DFT results

When the second transition state in the aqueous cleavage of the Si-Si bond of SiF2-Si on an edge of a ten-atom cage cut from silicon and capped with H, as on a (100) face (a cluster model of silicon) by F⁻ (3 further explicit waters, etchant at 1 mol/L, associative path; at this point: Si-O forms and Si-Si breaks) is calculated with ωB97M-V/SMD//B3LYP-D4, the Si-Si Wiberg bond order (bond to the leaving group) is 0.06, the intrinsic atomic orbital charge on the central Si is 1.65 e, the intrinsic atomic orbital charge on the leaving Si is -0.41 e and the Si-O Wiberg bond order (forming bond) is 0.23.
When the reaction WOCl3⁺(g) → WOCl2(g) + Cl⁺(g) is calculated with ωB97M-V//ωB97X-D3(BJ) (remark: not checked against measurements; a ground state's spin is unsure), the dissociation energy at 0 K is 8.56 eV.
We ran rev-vdW-DF2 on an ordered monolayer of the carboxylic acid C7H6O2 (R-COOH → RCOO* + H*, R = phenyl, H* on a surface anion) on unmodified HfO2(001) in the monoclinic phase (areal density 2.53 nm⁻², 2-molecule supercell) (remark: includes a rearrangement of the surface) and found that its mean number of bonds to the surface is 2 per molecule and its mean bond length from the molecule's O to the surface's Hf is 2.17 Å.
When a substitutional C impurity at the Si site complexed with a substitutional Mg impurity at the Si site (C(Si)–Mg(Si)) in β-trisilicon tetranitride (charge 0, atom: N with 1 C at 1.32 Å, 1 Si at 1.73 Å and 1 Mg at 2.00 Å, 1.3 Å from the defect) is calculated with HSE06 ΔSCF on r²SCAN geometries (remark: such values missed their lab check), the core-level N 1s binding-energy shift (relative to the same site in the perfect crystal) is -0.17 eV and the core-level N 1s binding-energy shift (relative to the mean over N's sites in the perfect crystal) is -0.07 eV.
When CH3C(O)2CHC(CH)O* + O* → CH3C(O)2CHC(C)O* + OH* on Mo(110) is calculated with harmonic transition-state theory on optB88-vdW//rev-vdW-DF2 (remark: the same calculation in rev-vdW-DF2 missed its lab check on barriers), the log10 of the forward rate constant in s⁻¹ (200 °C, per site at unit coverages) is -1.7, the log10 of the forward rate constant in s⁻¹ (300 °C, per site at unit coverages) is 0.9, the log10 of the forward rate constant in s⁻¹ (400 °C, per site at unit coverages) is 2.7 and the log10 of the backward rate constant in s⁻¹ (300 °C, per site at unit coverages) is 8.3.
We ran HSE06 on r²SCAN geometries on an O atom (neighbours Ga at 2.02 Å (which has 5 O), In at 2.07 Å (4 O), In at 2.11 Å (5 O); 2.94 Å from the defect) at an O vacancy (charge +1; the missing O was bonded to 4 In; nearest metals In at 2.1 Å, In at 2.2 Å, In at 2.4 Å, In at 2.5 Å and Ga at 3.4 Å) in indium gallium oxide (amorphous, 2 In per 1 Ga) (remark: not checked against measurements; a learned potential made the glass; it may ionize in a larger cell; this form is never the stable one in HSE06) and found that its isotropic ¹⁷O hyperfine coupling is -62.0 MHz, its principal ¹⁷O hyperfine value (smallest in size) is -48.9 MHz, its principal ¹⁷O hyperfine value (middle in size) is -49.5 MHz and its principal ¹⁷O hyperfine value (largest in size) is -87.4 MHz.
When an O atom (bonded to 1 Ga and 2 Zn; 3.97 Å from the defect) at an O vacancy (charge +2; the missing O was bonded to 1 Ga and 3 Zn; nearest metals Zn at 2.1 Å, Zn at 2.1 Å, Ga at 2.1 Å, Zn at 2.3 Å and Ga at 3.1 Å) in amorphous-phase InGaZnO4 is calculated with r2SCAN meta-GGA (remark: not checked against measurements; a learned potential made the glass; without the cell's charged background, about 0.2 eV higher per unit of positive charge; with the core hole its sign may differ), the initial-state O 1s binding-energy shift (relative to its element's mean in the defect-free film) is -0.51 eV and the initial-state O 1s binding-energy shift (relative to the same atom without the defect) is 0.07 eV.
When gaseous MgF(OH) (name: fluoro(hydroxo)magnesium) is calculated with ωB97X-D3(BJ), the Mg-F distance is 1.758 Å, the Mg-O distance is 1.755 Å and the F-Mg-O angle is 180 degrees.
We ran PBEsol on r²SCAN geometries on Co migration by the vacancy mechanism in MoC (P-6m2) (on Mo's site, paired with a vacancy of Mo, rich limits set by the pure elements or spontaneous vacancies, ignoring other compounds) (remark: the same calculation in r2SCAN missed its lab check; diffusion in real samples may be far faster) and found that its activation energy of diffusion with equilibrium vacancies (Mo-rich) is 9.04 eV and its activation energy of diffusion with equilibrium vacancies (C-rich) is 8.59 eV.
We ran r²SCAN-D4//ωB97X-D3(BJ) on the gas-phase dissociative ionization e⁻ + TeMeCl → TeCl + CH3⁺ + 2 e⁻ (remark: not checked against measurements) and found that its thermochemical threshold energy at 0 K is 12.19 eV.
When the gas-phase dissociative electron attachment e⁻ + InMeF(dmp) → InF(dmp) + CH3⁻ (dmp: 3-dimethylaminopropyl) is calculated with PBE0-D3(BJ)//ωB97X-D3(BJ) (remark: not checked against measurements), the thermochemical threshold energy at 0 K is 2.73 eV.
We ran r²SCAN with HSE06 band edges on interstitial Ag in wurtzite AlN (P63mc) (in the growth that favours it most, with chemical potentials relative to the elements of 0 eV for Ag) (remark: a lower state may be missing; an unsure finite-size correction; not checked against measurements) and found that its formation energy with Fermi level at valence band top (charge +2) is 4.33 eV.
We ran HSE06 hybrid DFT on the Σ13 (111) twist grain boundary in diamond-cubic Si (remark: not checked against measurements; the cut leaves faces that lie above the crystal's plain ones) and found that its work of separation is 2.75 J/m².
We ran transition-state theory with Eckart tunneling on r²SCAN-D4//ωB97X-D3(BJ) on the gas-phase reaction HfCp2Cl2 + Si(NH2)3 → HfCp2Cl + SiCl(NH2)3 (second reactant: a molecular model of a K centre, which is a threefold Si with an unpaired electron; surface modeled: silicon nitride) (remark: not checked against measurements; a far lower saddle may exist; another path may be far faster; strong spin-orbit coupling is left out) and found that its log10 of the rate constant in cm³ molecule⁻¹ s⁻¹ (100 °C, high-pressure limit) is -16.0, its log10 of the rate constant in cm³ molecule⁻¹ s⁻¹ (200 °C, high-pressure limit) is -16.0, its log10 of the rate constant in cm³ molecule⁻¹ s⁻¹ (300 °C, high-pressure limit) is -15.9 and its log10 of the rate constant in cm³ molecule⁻¹ s⁻¹ (400 °C, high-pressure limit) is -15.9.
We ran CCSD(T)//ωB97X-D3(BJ) on the metathesis reaction Ga(CH3)3 + SiCl4 → Ga(CH3)2Cl + SiCl3CH3 in the gas phase (remark: not checked against measurements; its basis overbinds saddles with such heavy atoms, so the barrier is probably too low) and found that its activation enthalpy at 298 K (from separated reactants, singlet path) is 107.2 kJ/mol.
We ran LAK on Nb3S4 (P63/m) (r²SCAN geometry) and found that its mean Fermi velocity is 2.80 ×10⁵ m/s.